Simulation summary

DFT-PBEsol run on IrRuLi₄O₆ (C2), ε_biax = +1.6% in the (010) plane finished: largest spin moment on one atom = 1.290 μB
MS2 run on HgTe (P3221) finished: calculated band gap = 0.40 eV; vs experiment: HgTe (F-43m): band gap 0.0 eV (300 K)